Calculated properties

r2SCAN run on B2CoNiVW (Pmn21, no. 31) finished: ΔHf = -0.5 eV atom⁻¹
r2SCAN run on CGaHf2 (R-3m, no. 166) finished: ΔHf = -0.8 eV atom⁻¹
PBE0 run on BaY2AlO4N (I4/mcm) finished: ΔHf = -2.8 eV atom⁻¹
HSE06+D3 run on FMo2NbO8 (P21/m, no. 11) finished: ΔHf = -2.1 eV atom⁻¹
r2SCAN run on Bi2Br10CaCdI2Mg (C2, no. 5) finished: ΔHf = -1.2 eV atom⁻¹
r2SCAN run on LiTaO2 (P63/mmc) finished: ΔHf = -2.6 eV atom⁻¹
r2SCAN run on Al4C4Hf (P3m1, no. 156) finished: ΔHf = -0.3 eV atom⁻¹
r2SCAN run on Ni9Si7Zr8 (Cm, no. 8) finished: ΔHf = -0.8 eV atom⁻¹
r2SCAN+rVV10 run on KLaOSb2Zn2 (P4/nmm, no. 129) finished: ΔHf = -1.3 eV atom⁻¹
r2SCAN run on Ca6Ni16Si7 (R3m, no. 160) finished: ΔHf = -0.5 eV atom⁻¹
r2SCAN run on CoInRhSc (F-43m, no. 216) finished: ΔHf = -0.6 eV atom⁻¹
HSEsol run on CuI12K5Pb3 (P1, no. 1) finished: ΔHf = -1.1 eV atom⁻¹
r2SCAN+rVV10 run on Cd3Cs5F11 (P4/mmm, no. 123) finished: ΔHf = -2.8 eV atom⁻¹
r2SCAN+rVV10 run on AsGe7 (P-3m1, no. 164) finished: ΔHf = 0.0 eV atom⁻¹
r2SCAN run on Ca2La2CuSb4S12 (P1) finished: ΔHf = -1.2 eV atom⁻¹
r2SCAN+rVV10 run on Rb5Li4CuMg2Zn3TeS9 (Imm2) finished: ΔHf = -1.3 eV atom⁻¹
r2SCAN run on Ag2Cd8LaSn (I41/amd, no. 141) finished: ΔHf = -0.2 eV atom⁻¹
r2SCAN run on PdPt2Ti (P4/mmm, no. 123) finished: ΔHf = -0.9 eV atom⁻¹
r2SCAN+rVV10 run on Pb2(BF4)F3 (P-1) finished: ΔHf = -2.8 eV atom⁻¹
r2SCAN+rVV10 run on La2Sb2SnTe3 (P4/nmm, no. 129) finished: ΔHf = -1.2 eV atom⁻¹
HSE06 run on smithsonite (zinc(II) carbonate) finished: ΔHf = -1.5 eV atom⁻¹; vs measured: formation enthalpy = -194.2 kcal/mol (precipitated)
r2SCAN+rVV10 run on AsCdLi3Se (R-3m, no. 166) finished: ΔHf = -1.0 eV atom⁻¹
r2SCAN run on Pt8TeZn6 (P4/mmm, no. 123) finished: ΔHf = -0.5 eV atom⁻¹
r2SCAN run on IrNiP (F-43m, no. 216) finished: ΔHf = -0.5 eV atom⁻¹